DFT results

Compound, Symmetry, Functional, Remark, ΔH_mix relative to ZrSnO₄ (Cmmm) and ZrGeO₄ (Cmmm) [meV/atom]
Zr2SnGeO8, Immm, SevenNet-l3i5 (machine-learned potential), doubtful: the cell and its end members may not have kept one structure, 1.745